DFT results

* RuPd3Ge2Si2 in P4mm, +0.75% biaxial strain in the (001) plane: PBEsol volume per atom 14.5 A^3/atom
* C16H28N2S2Zn in C2: BEEF-vdW theoretical band gap 2.22 eV
* ZnGa2Po4 in Aem2: r2SCAN (remark: doubtful: it includes the strain energy of another functional's geometry) ΔHf -0.26 eV per atom
* Zr2IrCo3Si4 in P-4m2: PBEsol volume per atom 13.7 A^3/atom
* Ba3SrAu2O in C2/m, +0.5% uniaxial deformation along [010]: r2SCAN electronic DOS in a window of about ±0.2 eV centered on the Fermi energy 0.746 states/eV per atom, strain energy per atom 0.015 meV per atom, axial stress under uniaxial loading (tensile positive) 0.157 GPa
* FeIrNiAl in Pmmm: PBEsol lowest ω_opt(Γ) (< 0 if imaginary) 135.3 cm-1
* BaTiSe3 in P63/mmc, +2% uniaxial strain along [0001]: SCAN electronic DOS in a window of about ±0.2 eV centered on the Fermi energy 0.232 states/eV per atom
* In4SbAs3Sn4S4 in R3m: r2SCAN ΔHf -0.27 eV per atom
* Hf3ZrS5Te3 in P3m1, +2.4% biaxial strain in the (0001) plane, other dimensions held: sX-LDA (remark: doubtful: the gap is so narrow that the bands may be crossed or inverted) theoretical minimum direct band gap 0.470 eV
* NiFe in Pm-3m: r2SCAN electronic DOS in a window of about ±0.2 eV centered on the Fermi energy 1.280 states/eV per atom, mean magnitude of the group velocity on the Fermi surface 3.169 10⁵ m/s, spin polarisation near the Fermi level -77.66 %, largest on-site spin moment 3.082 Bohr magnetons; vs observed: Fe0.5Ni0.5 (alloy, Fm-3m): ordered moment 2.54 μB (single crystal, for Fe, 300 K, disordered, neutron scattering)
* NdCu2BiO2Se2 in P4mm: PBEsol ΔHf -1.30 eV per atom
* nickeline (NiAs) in P63/mmc, -1.5% biaxial strain in the (10-10) plane: WC electronic DOS in a window of about ±0.2 eV centered on the Fermi energy 0.586 states/eV per atom, mean magnitude of the group velocity on the Fermi surface 5.303 10⁵ m/s, strain energy per atom 3.690 meV per atom, average of the two in-plane principal stresses (tension taken as positive) -2.838 GPa
* LaInS2 in R-3m, +3% biaxial strain in the (0001) plane, other dimensions held: evGW0@r²SCAN theoretical band gap 2.69 eV
* Y2Co4Si3P in P4mm, spins alternating (101) planes: SOGGA net magnetic moment μ 0.00 μB/atom
* Cr2BiTe6 in P-31m, NM calculation: HLE17 electronic DOS in a window of about ±0.4 eV centered on the Fermi energy 1.237 states/eV per atom
* Ir3CuZn4 in Fmmm: SevenNet-0 (machine-learned potential) volume per atom 13.9 A^3/atom
* TiTa2Ge6 in C222, +2.4% uniaxial strain along [001], other dimensions held: r2SCAN avg. NN distance rNN 2.703 Å, d_min(Ge–first shell) 2.695 Å, largest Ge–ligand distance in the first coordination shell 2.907 Å
* Ti4Co3IrP4 in P-43m: r2SCAN onset energy of strong light absorption (abs. coeff. 10/μm) 2.209 eV, optical reflectance for 589 nm light 49.02 %, 589 nm refractive index 5.660, 193 nm refractive index 2.024, absorption index k at 193 nm 2.083
* MnFe5Ga4 in P4/mmm: PBEsol lowest ω_opt(Γ) (< 0 if imaginary) 91.29 cm-1
* LiAgAl2Sn2Se8 in Imm2, +0.5% uniaxial strain along [001]: evGW0@PBEsol theoretical minimum direct band gap 0.706 eV, median of the optical transition energies 5.085 eV
* Ba2IrRhTa2F2 in P-4m2: PET-MAD-S 1.6 (machine-learned potential) volume per atom 25.1 A^3/atom
* Sc8AsPBi6 in Immm, under biaxial strain of -1% in the (100) plane: r2SCAN electronic DOS in a window of about ±0.4 eV centered on the Fermi energy 0.209 states/eV per atom, strain energy per atom 2.270 meV per atom, average of the two in-plane principal stresses (tension taken as positive) -1.374 GPa
* Pr2MnIr2 in C2/m: r2SCAN theoretical band gap 0.00 eV
* Sr2PtAl in R3m, under biaxial strain of -1.2% in the (0001) plane: r2SCAN volume per atom 33.6 A^3/atom